Ti₂Pt₂InBi (No. 43) / r²SCAN / unit cell dimension a 8.848 Å / b 8.851 Å / c lattice constant 12.56 Å